S_Ni at the Σ5(210)[001] STGB in NiAl (CsCl structure), solute coverage of 5.45 nm⁻² by r²SCAN (remark: the solute changed the boundary's structure) -> d<sub>min</sub>(S-Ni) 2.20 Å, d<sub>min</sub>(S-Al) 2.26 Å, Q<sub>Bader</sub> of solute S -1.41 e, change in grain boundary normal expansion with respect to the clean boundary 0.39 Å